Computed values

Crystal, Symmetry, System, Method, Remark, E_vac − EF [eV]
cubic HgPt₃, "Pm-3m, #221", "(111) face, 6.9 Å film", GGA-PBEsol, -, 5.3
orthorhombic FeSbAs, "Pmn2₁, #31", "(100) face, 6.1 Å film", GGA-PBEsol, doubtful, 4.3
CrB-type YbSi, -, "(001) face, 7.7 Å film", GGA-PBEsol, -, 3.6
FeCoNi, Imm2, "(010) surface, 5.3 Å film", GGA-PBEsol, -, 4.8